compound  symmetry  method  calculated bandgap energy [eV]
orthorhombic ZnMg2O3  #47  GW (G0W0 from PBE)  4.38